## beta-Si3N4
DFT (r2SCAN) results
electron effective mass m*: 0.51 m_e
measured: Si3N4 (amorphous): electron mass 0.5 m_e (film, approximate value)